First-principles data

| Formula | Space group | Method | Formation enthalpy [eV atom⁻¹] |
|---|---|---|---|
| Rb4PtO4 | C2/m | DFT-r2SCAN | -1.23 |